DFT results

Ti3GeN in Cmcm by phonons alone in PBEsol, at 300 K -> 300 K mean free path of conduction electrons 6.8 nm